Simulation summary

LiBaIr in P-6m2; r2SCAN; modulus of rigidity 17 GPa; modulus of elasticity 44 GPa
LiFe2Ru6Al3 in Immm; r2SCAN; modulus of rigidity 102 GPa; modulus of elasticity 263 GPa
Be3SiAs2Po2 in P-4m2; r2SCAN+rVV10; modulus of rigidity 47 GPa; modulus of elasticity 114 GPa
ordered Ga0.2Al0.8P in R3m; r2SCAN+rVV10; modulus of rigidity 51 GPa; modulus of elasticity 129 GPa
antifluorite lithium telluride; r2SCAN+rVV10; modulus of rigidity 20 GPa; modulus of elasticity 49 GPa
Ra2FeWO6 in I4/mmm; r2SCAN+U; modulus of rigidity 59 GPa; modulus of elasticity 153 GPa
Ti2Sn6Ge2O5 in P21; r2SCAN; modulus of rigidity 35 GPa; modulus of elasticity 86 GPa
SbAsSe3 in P3m1; r2SCAN+rVV10; modulus of rigidity 18 GPa; modulus of elasticity 46 GPa